Calculated properties

triclinic LiMnO5As [P-1, #2] | r²SCAN+U | magnetic moment: 0.00 Bohr magnetons per atom
orthorhombic Ag3KBr6 [Cmmm, #65] | r²SCAN+rVV10 | calculated energy gap: 0.00 eV
orthorhombic AlCo2Y [Pmma, #51] | r2SCAN | L*: 78 | color coordinate a*: 3 | b* value: -2 | metric chroma C*ab: 4
orthorhombic GaZn2Mg [Cmcm, #63] | r2SCAN | imaginary part of the dielectric constant due to interband transitions at 0.5 eV: 32 | imaginary part of the dielectric constant due to interband transitions at 0.75 eV: 29 | imaginary part of the dielectric constant due to interband transitions at 1 eV: 59 | imaginary part of the dielectric constant due to interband transitions at 1.25 eV: 60 | imaginary part of the dielectric constant due to interband transitions at 1.5 eV: 42 | imaginary part of the dielectric constant due to interband transitions at 2 eV: 48
orthorhombic RhGaSr2O5 [Cmc21, #36] | r2SCAN | Ga–O nearest-neighbor distance: 1.82 Å | Rh–O nearest-neighbor distance: 2.05 Å | Sr–O nearest-neighbor distance: 2.39 Å
hexagonal AuCu6Ge2 [P-62m, #189] | r2SCAN | imaginary part of the dielectric constant due to interband transitions at 0.5 eV: 131 | imaginary part of the dielectric constant due to interband transitions at 0.75 eV: 97 | imaginary part of the dielectric constant due to interband transitions at 1 eV: 59 | imaginary part of the dielectric constant due to interband transitions at 1.25 eV: 30 | imaginary part of the dielectric constant due to interband transitions at 1.5 eV: 20 | imaginary part of the dielectric constant due to interband transitions at 2 eV: 13
orthorhombic ZrUCsTe5 [Pmma, #51] | r²SCAN+rVV10 | stiffness coefficient c44: 8.5 GPa | stiffness coefficient c55: 21.2 GPa | stiffness coefficient c66: 9.7 GPa
rhombohedral PuLi2NaCl6 [R3, #146] | r²SCAN+U | abs(m_spin) on Pu (SOC): 4.55 μB | spin contribution to the total magnetic moment with SOC: 4.85 μB per formula unit